Computed values

Formula  Symmetry  System  Functional  Remark  Result
wurtzite BeO  -  B_{Be} defect, μ_tot(q = 0) = 1 μB, μ_tot(q = -1) = 0 μB  DD-r²SCAN + one-dimensional multiphonon theory with HSE06 coupling  one charge is never the lowest (negative U); such values missed their lab check badly, and real capture can be far faster  direct NMP electron capture cross section, 300 K, charge state 0 1.3e-15 cm²
wurtzite ZnO  -  Sb_{Zn} defect, total magnetic moment 0 μB for q = +3 and 1 μB for q = +2, metastable configuration at q = +3  HISS + one-dimensional multiphonon theory with HSE06 coupling  one charge is never the lowest (negative U); from an extrapolated curve; near or past the s-wave limit, so it only shows fast capture; such values missed their lab check badly, and real capture can be far faster  direct NMP electron capture cross section, 300 K, charge state +3 8.7e-13 cm²
monoclinic HfO2  P2_1/c  (S_{O}–v_{O}) defect complex, O sites with 3 Hf ligands, mean bond length 2.08 Å, and 3 Hf ligands, mean bond length 2.08 Å, net spin moment 1 μB when the charge is +3 and 0 μB when it is +2, metastable geometry at charge +2  r²SCAN + one-dimensional multiphonon theory with HSE06 coupling  it has rearranged away from the named sites; one charge is never the lowest (negative U); the host also self-traps holes; from an extrapolated curve; the repulsion is overstated; such values missed their lab check badly, and real capture can be far faster  direct multiphonon hole capture cross-section at 300 K, charge state +2 9.2e-20 cm²
ordered Hf0.5Zr0.5O2  Pc  (Y_{Zr}–H_{i}) defect complex, total magnetic moment 1 μB for q = -1 and 0 μB for q = -2, metastable configuration at q = -1  HISS + one-dimensional multiphonon theory with HSE06 coupling  one charge is never the lowest (negative U); the host also self-traps holes; depends on where the coupling is taken; such values missed their lab check badly, and real capture can be far faster  direct multiphonon hole capture cross-section at 300 K, charge state -2 2.7e-15 cm²